Computed values

Within DFT (r2SCAN), Pd₃Te₂(001) (Cmcm) (outermost layer a half-occupied layer of Te, subsurface Pd) is found to have a mean of the two principal surface stresses (tension positive) of 0.8 N/m.
The (001) surface of CO2 (P42/mnm) (ending in CO2 over CO2) was studied in r²SCAN+rVV10, where its mean of the two principal surface stresses (tension positive) equals 0.0 N/m.
RuNb₈(101) (I4/mmm) (outermost layer 3 Nb, subsurface Nb₂Ru) was studied in DFT (r2SCAN), where its mean of the two principal surface stresses (tension positive) equals 2.2 N/m.
Within r²SCAN+rVV10, the (001) surface of Ba2Bi2O2Se3 (C2/m) (ending in half a plane of Se over Bi, Se and O) is found to have a mean of the two principal surface stresses (tension positive) of 0.1 N/m.
Within r²SCAN+rVV10, the (0001) surface of TlYTe2 (R-3m) (ending in half a plane of Tl over Te) is found to have a mean of the two principal surface stresses (tension positive) of 0.2 N/m.
CsCl-type RhMg(110) (outermost layer RhMg, subsurface RhMg) was studied in DFT (r2SCAN), where its mean of the two principal surface stresses (tension positive) equals 1.4 N/m.
Within DFT (r2SCAN), Ni₃Ca₂Ba₂C₅(001) (C2/m) (outermost layer Ba, subsurface C) is found to have a mean of the two principal surface stresses (tension positive) of 0.3 N/m.
Within r²SCAN+rVV10, the (001) surface of Ba2As (I4/mmm) (ending in Ba over As) is found to have a mean of the two principal surface stresses (tension positive) of 1.0 N/m.
The (0001) surface of Sc2Co3Ir (R-3m) (ending in half a plane of Ir over Sc) was studied in DFT (r2SCAN), where its mean of the two principal surface stresses (tension positive) equals 2.7 N/m.
ZnCo₂Ge(100) (Fm3̄m) (outermost layer a half-occupied layer of ZnGe, subsurface 2 Co) was studied in DFT (r2SCAN), where its mean of the two principal surface stresses (tension positive) equals 1.6 N/m.
cesium 5-azidotetrazolate(001) (P2₁2₁2₁) (outermost layer N, subsurface N) was studied in DFT (r2SCAN), where its mean of the two principal surface stresses (tension positive) equals 0.1 N/m.
Within DFT (r2SCAN), Al₇Ag₂CaSr₂(0001) (R3̄m) (outermost layer a half-occupied layer of Al, subsurface Sr) is found to have a mean of the two principal surface stresses (tension positive) of 1.8 N/m.
Within r²SCAN+rVV10, C₆H₁₈N₂O₆S₂Zn(110) (C2/c) (outermost layer H, subsurface C, O (out of HO), H (out of HO), Zn and S) is found to have a mean of the two principal surface stresses (tension positive) of -0.1 N/m.
holmium niobate(010) (C2/c) (outermost layer 2 O, subsurface Ho) was studied in DFT (r2SCAN) (remark: 4f levels left out), where its mean of the two principal surface stresses (tension positive) equals 1.2 N/m.
Pt₂ThGe₂(100) (P4/nmm) (outermost layer Pt2ThGe2, subsurface Pt2ThGe2) was studied in DFT (r2SCAN), where its mean of the two principal surface stresses (tension positive) equals 3.1 N/m.
The (110) surface of rock-salt LaP (Fm-3m) (ending in half a plane of LaP over LaP) was studied in r²SCAN+rVV10, where its mean of the two principal surface stresses (tension positive) equals 0.5 N/m.
BaF₄(101) (P2₁/m) (outermost layer 0.5 F (out of 2 F), subsurface 1.5 F (out of 2 F) and Ba) was studied in DFT (r2SCAN), where its mean of the two principal surface stresses (tension positive) equals 1.3 N/m.
Within DFT (r2SCAN), orthorhombic lanthanum titanium trioxide(001) (Pnma) (outermost layer 2 O, subsurface O) is found to have a mean of the two principal surface stresses (tension positive) of 2.6 N/m.
Within r²SCAN+U, VTbO₃(100) (Pnma) (outermost layer 2 O, subsurface Tb) (remark: 4f levels left out) is found to have a mean of the two principal surface stresses (tension positive) of 0.2 N/m.
Within DFT (r2SCAN), Sn₄IrLi(001) (I4/mcm) (outermost layer a half-occupied layer of Li, subsurface 2 Sn) is found to have a mean of the two principal surface stresses (tension positive) of 0.0 N/m.
barium plutonate(001) (Pnma) (outermost layer 2 O, subsurface O) was studied in DFT (r2SCAN), where its mean of the two principal surface stresses (tension positive) equals 0.7 N/m.
Pd₂TbSi₂(101) (I4/mmm) (outermost layer a half-occupied layer of Tb, subsurface Pd) was studied in DFT (r2SCAN), where its mean of the two principal surface stresses (tension positive) equals 0.8 N/m.
Ti₄SiC₂(130) (Cmcm) (outermost layer Si, subsurface Ti) was studied in DFT (r2SCAN), where its mean of the two principal surface stresses (tension positive) equals 2.5 N/m.
MgCs₃H₅(110) (I4/mcm) (outermost layer a half-occupied layer of Cs₂H₂, subsurface Cs) was studied in DFT (r2SCAN), where its mean of the two principal surface stresses (tension positive) equals 0.0 N/m.